Simulation summary

Q: What does a mean-field microkinetic model on RPBE//rev-vdW-DF2 (worse than guessing on published processes) give for thermal atomic layer deposition of Mo on Mo(110) using Mo((CH3)3CN)2(N(CH3)2)2 followed by NH3 (doses: 10 Pa for 2 s then 100 Pa for 10 s, with 5 s purges) (remark: this model missed its lab check; the model has no sink for the precursor's carbon, so any that stays limits growth; saturation is unsure, as dense layers rebuild the surface; no growth of Mo; that may be false, as this functional puts deposition too far uphill)?
A: The net Mo deposition per ALD cycle at 300 °C is 0.00 atoms/nm² and the net Mo deposition per ALD cycle at 400 °C is 0.00 atoms/nm².